## Ni2Cu2InSb [P-6m2]
rSCAN results
near-Fermi-level density of states (DOS, window half-width ≈ 0.2 eV): 0.237 states/eV per atom

## Ni2Sn3 [P-3m1], on the lattice of Ni2In3
MS1 results
near-Fermi-level density of states (DOS, window half-width ≈ 0.2 eV): 0.488 states/eV per atom

## Au3Cd [I4/mmm], -2% uniaxial strain along [110]
BEEF-vdW results
near-Fermi-level density of states (DOS, window half-width ≈ 0.2 eV): 0.297 states/eV per atom
avg. Fermi velocity vF: 13.34 10⁵ m/s
E_strained − E_unstrained: 2.018 meV atom⁻¹
tension-positive uniaxial stress: -1.664 GPa

## Hf6SnSi [Pm-3]
GGA-PBEsol results
near-Fermi-level density of states (DOS, window half-width ≈ 0.2 eV): 1.176 states/eV per atom
Voigt–Reuss–Hill shear modulus: 49.00 GPa
VRH Young's modulus: 129.7 GPa
elastic modulus C11: 240.9 GPa
elastic modulus C12: 62.84 GPa
elastic modulus C44: 32.09 GPa

## SrAuAs [P6̄m2, no. 187], biaxially strained by +1.2% in the (0001) plane
TM results
near-Fermi-level density of states (DOS, window half-width ≈ 0.2 eV): 0.220 states/eV per atom
avg. Fermi velocity vF: 3.841 10⁵ m/s
E_strained − E_unstrained: 3.964 meV atom⁻¹
mean biaxial stress (tension positive): 2.169 GPa

## PtAl₄Si [P4/mmm, no. 123]
HSE06 hybrid DFT results
near-Fermi-level density of states (DOS, window half-width ≈ 0.2 eV): 0.166 states/eV per atom

## Mg₂Y₃Tl [P3̄m1, no. 164]
WC results
near-Fermi-level density of states (DOS, window half-width ≈ 0.2 eV): 0.945 states/eV per atom
Voigt–Reuss–Hill shear modulus: 27.66 GPa
VRH Young's modulus: 70.60 GPa
elastic modulus C11: 107.3 GPa
elastic modulus C12: 33.45 GPa
elastic modulus C13: 18.42 GPa

## V₃B₄ [Immm, no. 71]
r2SCAN meta-GGA results
near-Fermi-level density of states (DOS, window half-width ≈ 0.2 eV): 0.386 states/eV per atom

## CoNi2AuIn2 [P-4m2]
GGA-PBEsol results
remark: not the ground state
near-Fermi-level density of states (DOS, window half-width ≈ 0.2 eV): 1.214 states/eV per atom
spin polarization near the Fermi level: -62.47 %
largest local spin magnetic moment μ_spin: 1.279 μB

## Mg2AgO6Cl [R3]
PBEsol+D3(BJ) results
near-Fermi-level density of states (DOS, window half-width ≈ 0.2 eV): 0.919 states/eV per atom

## Cu3Au-type Pt₃Sn, under uniaxial strain of +1% in the [111] direction
HSE06 hybrid DFT results
near-Fermi-level density of states (DOS, window half-width ≈ 0.2 eV): 0.219 states/eV per atom
avg. Fermi velocity vF: 3.861 10⁵ m/s
E_strained − E_unstrained: 1.205 meV atom⁻¹
tension-positive uniaxial stress: 2.379 GPa

## SnMoTe4 [Cm]
r2SCAN+rVV10 results
near-Fermi-level density of states (DOS, window half-width ≈ 0.2 eV): 0.521 states/eV per atom